DFT results

## ScNiSn intermetallic [F-43m, #216]
PET-OMat-S (machine-learned potential) results
min. optical phonon freq. at Γ (imag. as negative): 155.8 cm^-1

## Zn2SnSiN4 [Pmn2_1, #31], Ga atom occupying a Si lattice site, 1 out of 4
HSE06 results
remark: doubtful: it includes the strain energy of another functional's geometry
substitution energy: 4.40 eV

## V7Cr [I4/mmm]
r2SCAN+rVV10 results
electronic density of states near the Fermi level (within about 0.2 eV): 1.531 states/eV per atom

## wolframite-type InVO4 [P2/c], Zn substituting for In, 1 in 4
TM results
net μ_spin per cell: 1.001 Bohr magnetons
max. atomic spin moment ms: 0.128 Bohr magnetons

## PtSSe [P-3m1, #164]
BEEF-vdW results
remark: doubtful: it relaxed to a cell whose proportions differ from the given one's by over 8%
average volume per atom: 23.2 Å³ per atom

## Ti4NbGa3 intermetallic [I4/mcm, #140], (101) surface, 11.2 Å slab
HSE06 results
remark: doubtful
workfunction: 3.99 eV

## In2Se [P63/mmc], neutral Se vacancy, 24-atom cell, In-rich
HSE06 results
remark: doubtful: it includes the strain energy of another functional's geometry
formation energy: 1.07 eV

## K2B4BiPO12 [P-1, #2]
HSE06 results
density ρ: 3.837 g/cm3
mean NN distance: 1.557 Å
cell length a: 4.684 Å
unit-cell parameter b: 6.744 Å
unit cell dimension c: 8.304 Å
mean separation ⟨d⟩ between bismuth and its 6 closest neighbors: 2.075 Å

## Ba4Ag2N [P21/m], (010) surface, 3.8 Å film
PBEsol results
remark: doubtful: the cells may differ in a second way, such as a distortion that only some of them made, so their differences needn't come from the stated change
workfunction: 2.34 eV

## V2Se3 (vanadium selenide) [Cm, #8], Ti atom occupying a vanadium lattice site (site 2 of 3), 1 out of 12
vdW-DF2 results
remark: doubtful: the moment doesn't fit the electron count, so bands are partly filled on this k-mesh
net μ_spin per cell: 22.6 Bohr magnetons
max. atomic spin moment ms: 2.207 Bohr magnetons

## ZrNb4Mn5 [P4/mmm]
PBEsol results
electronic density of states near the Fermi level (within about 0.2 eV): 0.598 states/eV per atom
Hill shear modulus: 86.10 GPa
E_VRH: 228.6 GPa
elastic stiffness c11: 425.8 GPa
elastic stiffness c12: 122.5 GPa
elastic stiffness c13: 119.6 GPa

## Pd6BBi2 [Fm-3m, #225], (111) surface, 9.6 Å slab
r2SCAN results
remark: doubtful
electronic density of states near the Fermi level (within about 0.2 eV): 0.498 states/eV per atom

## Mn2CoZn intermetallic [P4mm, #99], Ir atom occupying a Co lattice site, 1 out of 8
PBEsol results
remark: doubtful
electronic density of states near the Fermi level (within about 0.4 eV): 1.006 states/eV per atom
spin polarisation of the electronic states near the Fermi level: 43.61 %
net μ_spin per cell: 11.25 Bohr magnetons
max. atomic spin moment ms: 2.325 Bohr magnetons

## Mg2PtPd3 intermetallic [Cmmm, #65]
r2SCAN+D3(BJ)-ATM results
electronic density of states near the Fermi level (within about 0.4 eV): 0.458 states/eV per atom

## Rh2Pd [P-3m1]
r2SCAN results
cell length a: 2.713 Å
unit cell dimension c: 6.638 Å

## LaFe [R-3m], (11-20) surface, 3.9 Å film
HSE06 results
remark: doubtful
workfunction: 2.83 eV